First-principles data

Ag, (001) surface plane, t_film = 6.1 Å; LDA (VWN); average DOS within approximately ±0.2 eV of the Fermi level 0.342 states/eV per atom
Ge1 Pt2 Si1 (P21/m, #11), (010) surface plane, t_film = 7.3 Å; r2SCAN; specific surface energy 1.4 J m⁻²
Ga2SeS (P3m1), Si substituting for Ga (site 4 of 4), 1 in 16; PBE+D3 (remark: doubtful); net spin magnetic moment per cell 0.323 μB; highest spin moment of any atom 0.063 μB
Al3 As1 N1 P1 (P3m1, #156), (11-20) surface plane, t_film = 5.5 Å; PBEsol; specific surface energy 0.7 J m⁻²